First-principles data

| formula | case | theory | remark | ΔE$_{TS}$ relative to the clean surface (gas-phase reference for both) [eV] |
|---|---|---|---|---|
| reaction Ru(PhEt)(chd)* → Ru(chd)* + PhEt* on Ru(0001) precovered with 7.5 O per nm² | 1.59 nm² cell, PhEt: ethylbenzene, chd: 1,3-cyclohexadiene | optB88-vdW//rev-vdW-DF2 | the same calculation in rev-vdW-DF2 missed its lab check on clean surfaces' barriers; the clean surface's value is doubtful | 0.21 |
| reaction Ir(EtCp)(chd)* → Ir(EtCp)* + chd* on Ir(111) precovered with 5.6 NH per nm² | 1.61 nm² cell, chd: 1,3-cyclohexadiene | rev-vdW-DF2 | this method missed its lab check on clean surfaces' barriers; the surface itself rearranges; counts from the reactant's rearranged layer; the top may be too high, as its layer is in a higher form than the reactant's; the search may have missed a lower arrangement of the layer; the clean surface's value is doubtful; DFT didn't follow the whole path; it binds differently on the clean surface | 2.14 |
| elementary step SiH$_3$N(CH$_3$)$_2$* → N(CH$_3$)$_2$* + SiH$_3$* over the Si termination of TaSi$_2$(10$\bar{1}$2) in the presence of preadsorbed bromine (7.9 atoms/nm²) | 1.53 nm² cell | optB88-vdW//rev-vdW-DF2 | the same calculation in rev-vdW-DF2 missed its lab check on clean surfaces' barriers; the layer has a lower arrangement that the search missed; the saddle has no imaginary mode on a rigid slab; the surface itself rearranges; the layer rearranges into a higher form than its reference, and a lower one may exist; may include a further rebuilding of the surface; a lower path, on which other bonds change too, may exist; it binds differently on the clean surface | 4.51 |
| reaction Ti(N(CH3)2)4* → Ti(CH3NCH2)(N(CH3)2)3* + H* on Si-terminated C54-TiSi2(111) precovered with 8.8 Cl per nm² | 1.82 nm² cell | RPBE//rev-vdW-DF2 | the layer has a lower arrangement that the search missed; the surface itself rearranges; the layer rearranges into a higher form than its reference, and a lower one may exist; may include a further rebuilding of the surface; the clean surface was searched harder than the layer; it binds differently on the clean surface | 1.78 |
| the reaction HCOOH* → HCO* + OH* on Mo(110) precovered with 2.3 (Cp) per nm² | 1.75 nm² cell | r2SCAN+rVV10//rev-vdW-DF2 | the same calculation in rev-vdW-DF2 missed its lab check on clean surfaces' barriers; the clean surface's cell may differ in width | -0.05 |
| dissociation of adsorbed Rh(acac)(CO)$_2$ into adsorbed Rh(acac)(CO) and CO on Rh(111) holding 15.9 Zn adatoms per nm² | 1.57 nm² cell, acac: acetylacetonate | optB88-vdW//rev-vdW-DF2 | the same calculation in rev-vdW-DF2 missed its lab check on clean surfaces' barriers; it binds differently on the clean surface | 2.74 |